the reaction CH2CHCCH* → CH2CHCC* + H* on Ru(10-15)
functional: harmonic transition-state theory on r2SCAN+rVV10//rev-vdW-DF2
remark: the same calculation in rev-vdW-DF2 missed its lab check on barriers
log10 k_fwd (s⁻¹) at 200 °C: 12.0
log10 k_fwd (s⁻¹) at 300 °C: 12.2
log10 k_fwd (s⁻¹) at 400 °C: 12.4
300 °C reverse rate constant per site at unit coverages, log10(k/s⁻¹): 6.6
log10 of the probability of reaction per surface impingement from the gas at 300 °C: 0.0

free film of polar orthorhombic (Pmn21) HfO2, bare, from bulk and surface energies alone
functional: one-shot HSE06 on r2SCAN+rVV10 orbitals and geometries
remark: the same calculation in r2SCAN+rVV10 missed its lab check; rough under about 2 nm
thickness below which it is more stable than the monoclinic (P21/c) phase (at that phase's density): 1.0 nm

dried a-SiO2 with strained, exposed Si atoms and 1.4 free OH groups per nm², surface Si atom (bonded to 3 O, and to F of the adsorbate; 1.3 Å below the adsorbate-free surface's top heavy atom; one of 2 alike) beside reacted ClF3 (split into ClFO (with O from the slab, with no bond to the surface) and 2 × F (on Si)), coverage 0.69 × 10¹⁴ cm⁻²
functional: HSE06 ΔSCF on r2SCAN+rVV10 geometries
remark: its lab check passed, but had no case like this; one small patch, and a learned potential made the glass; the surface is metastable, as it has a lower form; other products may be lower
binding energy Eb of the silicon 2p3/2 level with respect to the vacuum level of the surface without adsorbates (calibrated to one measured line): 109.56 eV
Si 2p3/2 core-level shift with respect to the substrate line: 0.71 eV

Ga substituting for In close to the interface between amorphous Al2O3 and bixbyite In2O3(001), located in bixbyite-type In2O3 at a distance of 3.7 Å from interface 1
functional: r²SCAN
remark: one site in one model; shallow levels aren't counted
charge state stable throughout the bixbyite In2O3 bandgap: 0.00 e